r2SCAN+rVV10 with HSE06 band edges gives P61 In2Se3(10-10) on R-3m RbDyS2(0001) (remark: 4f levels left out) a valence offset (film less substrate) of -0.0861 eV and a conduction offset (film less substrate) of -1.36 eV.

r2SCAN+rVV10 with HSE06 band edges predicts that P-3m1 Pr2O3(0001) on I-42d CuGaSe2(101) (remark: 4f levels left out) has a valence offset (film less substrate) of -1.75 eV and a conduction offset (film less substrate) of 2.08 eV.

r2SCAN+rVV10 with HSE06 band edges predicts that tetragonal LaSF (001) on tetragonal CdGeAs2 (100) has a valence offset (film less substrate) of -2.44 eV and a conduction offset (film less substrate) of -0.544 eV.

r2SCAN+rVV10 with HSE06 band edges predicts that hexagonal PbI2 (0001) [4H polytype] on tetragonal CuGaSe2 (110) has a valence offset (film less substrate) of -0.983 eV and a conduction offset (film less substrate) of -0.148 eV.

Experiment gives the interface of HfO2 with MoS2 a conduction band offset of 1.52 eV (HfO2's edge is the higher, monolayer MoS2). r2SCAN+rVV10 with HSE06 band edges gives hexagonal MoS2 (0001) on tetragonal HfO2 (101) a valence offset (film less substrate) of 2.71 eV and a conduction offset (film less substrate) of -2.15 eV.

r2SCAN+rVV10 with HSE06 band edges predicts that rhombohedral Sr3P2O8 (0001) on hexagonal MoTe2 (0001) has a valence offset (film less substrate) of -0.681 eV and a conduction offset (film less substrate) of 5.64 eV.

r2SCAN+rVV10 with HSE06 band edges gives tetragonal PbBrF (001) on cubic CsF (100) a valence offset (film less substrate) of -0.376 eV and a conduction offset (film less substrate) of -4.46 eV.

r2SCAN+rVV10 with HSE06 band edges predicts that hexagonal Li3As (0001) on hexagonal CdS (0001)A, coincidence cell 2 has a valence offset (film less substrate) of 1.91 eV and a conduction offset (film less substrate) of 0.800 eV.

r2SCAN+rVV10 with HSE06 band edges predicts that tetragonal ZrGeO4 (001) on cubic SnTe (100) has a valence offset (film less substrate) of -4.82 eV and a conduction offset (film less substrate) of 0.749 eV.

r2SCAN+rVV10 with HSE06 band edges gives orthorhombic Sr2Nb2O7 (010) on cubic RbH (100) a valence offset (film less substrate) of -2.78 eV and a conduction offset (film less substrate) of -2.63 eV.

r2SCAN+rVV10 with HSE06 band edges predicts that trigonal Cs2PtC2 (10-10) on cubic BaF2 (111) has a valence offset (film less substrate) of 6.72 eV and a conduction offset (film less substrate) of -0.597 eV.

r2SCAN+rVV10 with HSE06 band edges predicts that I4/mmm Pr2O2Te(103) on Pm-3m BaSnO3(110) (remark: 4f levels left out) has a valence offset (film less substrate) of 2.56 eV and a conduction offset (film less substrate) of 2.22 eV.